Simulation summary

Bi4TeS5 (Cm), (40-1) surface | r2SCAN+rVV10 | surface formation energy 0.36 J/m²
tetragonal AgIn₂AsSe₂ (I4̄m2) | r2SCAN+rVV10 | Debye sound velocity 1.88 km/s | longitudinal sound velocity along the fastest direction 3.89 km/s | min. single-crystal sound speed (all directions) 1.33 km/s | polycrystalline acoustic impedance 20.9 MRayl | κ_min (Cahill, 300 K) 0.41 W/(m·K)
orthorhombic V₂SiO₄ (Pnma) | r²SCAN (remark: the magnetic order is undecided) | highest magnetic moment on any atom 2.24 μ_B | saturation magnetic polarisation Js 0.00 T | magnetic energy difference ΔE = E_other − EFM (lowest-energy other order) -92 meV per magnetic atom
orthorhombic CsVWO₆ (Ima2) | r²SCAN | formation energy from the elements -2.48 eV/atom
orthorhombic V₄GaC₂ (Cmcm), compare: mixture | LDA | calculated LDA band gap 0.00 eV
orthorhombic CaNi₅Zn₇(101) surface (Imm2), ISPIN = 1 | r²SCAN | surface formation energy 1.42 J/m²
cubic SrLa₂O₄(100) surface (Fd3̄m) | r²SCAN | surface formation energy 0.83 J/m²
monoclinic AgMnF₄(111̄) surface (P2₁/c) | r2SCAN+U | surface formation energy 0.39 J/m²
orthorhombic SO₂ (sulphur dioxide) (Aea2), (013) slab | r2SCAN+rVV10 (remark: may be polar) | surface formation energy 0.34 J/m²
tetragonal BiCu₂O₄ (I4₁/a) | r²SCAN | net spin moment 0.00 Bohr magnetons per atom
orthorhombic Pd₃S (Cmcm) | r²SCAN | mass per unit volume 9.24 g cm⁻³ | ΔE vs. competing phases -5 meV per atom | cohesive energy (E_coh) 4.08 eV/atom | density of states at the Fermi level 0.25 per eV per atom [lab value: Pd3S (orthorhombic high-temperature phase, Ama2): density = 9.57 g/cm³ (quenched, X-ray)]
Er3Ni7Be2 (R-3m) | r²SCAN | G 67 GPa | Young modulus 175 GPa
hexagonal CdWN₂ (P6₃mc) | r2SCAN+rVV10 | net spin moment 0.00 Bohr magnetons per atom
LaAu11Zn (C2/m) | r²SCAN | calculated band gap 0.00 eV
monoclinic KLiSi₂O₅ (P2₁) | DD-r2SCANH | calculated band gap 9.24 eV
orthorhombic Mg₃MoN₄ (Pmn2₁) | r²SCAN | G 60 GPa | Young modulus 155 GPa